First-principles data

According to MACE-MPA-0 (machine-learned potential), orthorhombic ZnIn$_{5}$As$_{5}$Sb (space group No. 42) (long dopant–dopant distance) has an energy change ΔE on forming the pair from isolated defects of 0.247 eV.

At the DFT (r2SCAN) level, Mg8C8GeN15 (space group P1) (middle pair) shows an energy change ΔE on forming the pair from isolated defects of -2.472 eV.